HSE06 (partly with r2SCAN force constants) + T-matrix and Boltzmann transport run on zinc-blende silicon carbide, W at the C position, charge +4, W relaxed off the site, like an interstitial beside a vacancy, no free-carrier scattering, 1e20 defects/cm³, 300 K, relaxation-time approximation (remark: the same calculation in r2SCAN missed its lab check on dopants that give free carriers; the defect's scattering is probably a little low; may not be converged in the phonon mesh) finished: phonon frequency at 50% cumulative lattice thermal conductivity = 1.9 THz, phonon MFP at 50% thermal conductivity accumulation = 990 nm